r2SCAN+rVV10, against HSE06's band edges gives the C interstitial (C_i) in IPrTe (space group Pmmn) (remark: 4f levels left out) a donor ionisation energy (EC − ED) of 1.65 eV.

r2SCAN, against HSE06's band edges predicts that the Ni interstitial (Ni_i) in Bi3LuO6 (space group R-3) has a donor ionisation energy (EC − ED) of 1.47 eV, an acceptor ionisation energy (EA − EV) of 2.64 eV and a deepest defect level measured from the nearest band edge of 1.47 eV.

r2SCAN, against HSE06's band edges gives a Ru substitutional on Ta (RuTa) in lithiotantite (LiO8Ta3) a donor ionisation energy (EC − ED) of 3.47 eV, an acceptor ionisation energy (EA − EV) of 2.96 eV and a deepest defect level measured from the nearest band edge of 2.25 eV.

r2SCAN, against HSE06's band edges gives a Sb substitutional on Te (SbTe) in Bi2O2Te (space group I4/mmm) a donor ionisation energy (EC − ED) of 0.18 eV, an acceptor ionisation energy (EA − EV) of 0.12 eV and a deepest defect level measured from the nearest band edge of 0.12 eV.

r2SCAN, against HSE06's band edges gives interstitial Fe in X2-Sc2SiO5 (space group C2/c) a donor ionisation energy (EC − ED) of 1.33 eV, an acceptor ionisation energy (EA − EV) of 5.54 eV and a deepest defect level measured from the nearest band edge of 2.83 eV.

r2SCAN, against HSE06's band edges predicts that the H interstitial (H_i) in Li3PaSe4 (space group P2/c) has a donor ionisation energy (EC − ED) of 0.87 eV, a deepest defect level measured from the nearest band edge of 0.87 eV, an acceptor ionisation energy (EA − EV) of 1.38 eV and a H⁺ interstitial formation energy at the valence band edge of 0.15 eV.

r2SCAN, against HSE06's band edges gives a missing Se atom (VSe) in Ba2Se4Ti (space group P21/m) a donor ionisation energy (EC − ED) of 0.51 eV.

r2SCAN, against HSE06's band edges predicts that a Rh substitutional on vanadium (Rh_V) in O9V2Zn4 (space group P21) has a donor ionisation energy (EC − ED) of 2.79 eV.

a hydrogen-like model (on r2SCAN's band mass) gives interstitial Cu in ZnSnAsP (space group I212121) (remark: a hydrogen-like estimate) a donor ionisation energy (EC − ED) of 0.01 eV and a deepest defect level measured from the nearest band edge of 0.01 eV.

a hydrogen-like model (on r2SCAN+rVV10's band mass) predicts that the Na interstitial (Na_i) in Al2BiP (space group I-42d) (remark: a hydrogen-like estimate) has a donor ionisation energy (EC − ED) of 0.03 eV and a deepest defect level measured from the nearest band edge of 0.03 eV.

r2SCAN+rVV10, against HSE06's band edges gives Bi on S's site in cinnabar (HgS) (space group P3221) a donor ionisation energy (EC − ED) of 1.61 eV, an acceptor ionisation energy (EA − EV) of 1.29 eV and a deepest defect level measured from the nearest band edge of 0.92 eV.

r2SCAN, against HSE06's band edges predicts that a Se substitutional on N (SeN) in pyrite-type N2Si has a donor ionisation energy (EC − ED) of 2.14 eV, an acceptor ionisation energy (EA − EV) of 4.81 eV and a deepest defect level measured from the nearest band edge of 2.14 eV.

r2SCAN, against HSE06's band edges gives the Zn interstitial (Zn_i) in BaMgO2 (space group P3121) a donor ionisation energy (EC − ED) of 1.48 eV and a deepest defect level measured from the nearest band edge of 1.48 eV.

r2SCAN, against HSE06's band edges gives a C substitutional on Se (CSe) in Be2CdSe3 (space group Fdd2) a donor ionisation energy (EC − ED) of 3.03 eV, an acceptor ionisation energy (EA − EV) of 0.70 eV and a deepest defect level measured from the nearest band edge of 1.53 eV.

r2SCAN+rVV10, against HSE06's band edges predicts that a W substitutional on Cu (WCu) in Cu2Ga2STe3 (space group C2) has a donor ionisation energy (EC − ED) of 0.71 eV, an acceptor ionisation energy (EA − EV) of 0.76 eV and a deepest defect level measured from the nearest band edge of 0.71 eV.

a hydrogen-like model (on r2SCAN+rVV10's band mass) predicts that the Ag interstitial (Ag_i) in IPb2Sb (space group R-3m) (remark: a hydrogen-like estimate) has a donor ionisation energy (EC − ED) of 0.00 eV and a deepest defect level measured from the nearest band edge of 0.00 eV.

r2SCAN, against HSE06's band edges gives Cu on Mg's site in Mg2GeS4 (space group Pnma) a donor ionisation energy (EC − ED) of 2.65 eV, an acceptor ionisation energy (EA − EV) of 1.85 eV and a deepest defect level measured from the nearest band edge of 1.64 eV.

r2SCAN, against HSE06's band edges gives interstitial H in Al2CTe (space group I-42d) a donor ionisation energy (EC − ED) of 0.17 eV, a deepest defect level measured from the nearest band edge of 0.17 eV, an acceptor ionisation energy (EA − EV) of 1.23 eV and a H⁺ interstitial formation energy at the valence band edge of 0.26 eV.

r2SCAN, against HSE06's band edges gives interstitial P in Al2HfO5 (space group Cmcm) a donor ionisation energy (EC − ED) of 2.51 eV, an acceptor ionisation energy (EA − EV) of 4.30 eV and a deepest defect level measured from the nearest band edge of 3.22 eV.

r2SCAN+rVV10, against HSE06's band edges predicts that the K interstitial (K_i) in Bi2OS2 (space group P4/nmm) has a donor ionisation energy (EC − ED) of 0.20 eV and a deepest defect level measured from the nearest band edge of 0.20 eV.

r2SCAN, against HSE06's band edges predicts that a Co substitutional on In (CoIn) in In2O4Sr (space group Pnma) has a donor ionisation energy (EC − ED) of 1.78 eV, a depth of the deepest energy level introduced by cobalt of 1.68 eV and an acceptor ionisation energy (EA − EV) of 2.59 eV.

r2SCAN, against HSE06's band edges predicts that the P interstitial (P_i) in orthorhombic CaGeO3 perovskite has a donor ionisation energy (EC − ED) of 0.11 eV, an acceptor ionisation energy (EA − EV) of 3.77 eV and a deepest defect level measured from the nearest band edge of 1.82 eV.

a hydrogen-like model (on r2SCAN's band mass) gives the Li interstitial (Li_i) in MgN3Ta2 (space group P63/mcm) (remark: a hydrogen-like estimate) a donor ionisation energy (EC − ED) of 0.00 eV and a deepest defect level measured from the nearest band edge of 0.00 eV.

r2SCAN, against HSE06's band edges gives a Mo substitutional on Ta (MoTa) in Ca4O19Ta6 (space group I23) a donor ionisation energy (EC − ED) of 1.30 eV, an acceptor ionisation energy (EA − EV) of 3.45 eV and a deepest defect level measured from the nearest band edge of 1.30 eV.

r2SCAN, against HSE06's band edges predicts that an In substitutional on Ti (InTi) in O8Sr2Ti3 (space group C2/m) has a donor ionisation energy (EC − ED) of 3.43 eV, an acceptor ionisation energy (EA − EV) of 1.07 eV and a deepest defect level measured from the nearest band edge of 1.07 eV.

r2SCAN+rVV10, against HSE06's band edges predicts that a missing Cl atom (VCl) in AcCClN2 (space group P21/m) has a donor ionisation energy (EC − ED) of 1.60 eV, an acceptor ionisation energy (EA − EV) of 4.27 eV and a deepest defect level measured from the nearest band edge of 1.60 eV.

r2SCAN, against HSE06's band edges predicts that the Au interstitial (Au_i) in monoclinic HfO2 has a donor ionisation energy (EC − ED) of 2.03 eV, a deepest defect level measured from the nearest band edge of 2.07 eV and an acceptor ionisation energy (EA − EV) of 3.66 eV.

r2SCAN, against HSE06's band edges gives the Be interstitial (Be_i) in Bi3O6Sc (space group R-3) a donor ionisation energy (EC − ED) of 1.09 eV and a deepest defect level measured from the nearest band edge of 1.09 eV.

a hydrogen-like model (on r2SCAN+rVV10's band mass) predicts that a Br substitutional on Te (BrTe) in B8 MgTe (remark: a hydrogen-like estimate) has a donor ionisation energy (EC − ED) of 0.01 eV and a deepest defect level measured from the nearest band edge of 0.01 eV.

r2SCAN+rVV10, against HSE06's band edges gives V on Si's site in dehydroxylated pyrophyllite (Al2Si4O11) (space group P-1) a donor ionisation energy (EC − ED) of 4.39 eV, an acceptor ionisation energy (EA − EV) of 3.59 eV and a deepest defect level measured from the nearest band edge of 2.53 eV.

r2SCAN+rVV10, against HSE06's band edges gives the Cu interstitial (Cu_i) in monoclinic GaTe (space group C2/m) a donor ionisation energy (EC − ED) of 0.66 eV, an acceptor ionisation energy (EA − EV) of 1.31 eV and a deepest defect level measured from the nearest band edge of 0.66 eV.

r2SCAN, against HSE06's band edges predicts that an As substitutional on Mo (AsMo) in beta′-MoO3 has a donor ionisation energy (EC − ED) of 1.33 eV, an acceptor ionisation energy (EA − EV) of 1.50 eV and a deepest defect level measured from the nearest band edge of 1.33 eV.